| Formula | Space group | System | Theory | ¹⁷O principal hyperfine coupling constant (smallest in magnitude) [MHz] | Principal component of A(¹⁷O) with the second-largest magnitude [MHz] | ¹⁷O HFC principal value Aii (greatest in magnitude) [MHz] | Core contribution to the ¹⁷O Fermi contact term [MHz] |
|---|---|---|---|---|---|---|---|
| monoclinic HfO2 | P21/c | C on O's site next to Ca on Hf's site, charge 0, spin 1, on the O site with 3 Hf at a mean 2.08 Å, about C1 symmetry, nucleus: O with 4 Hf at 2.10 to 2.28 Å, 2.57 Å from the atom with the most spin | DFT-HSE06 | -10.1 | -10.3 | -19.4 | 2.08 |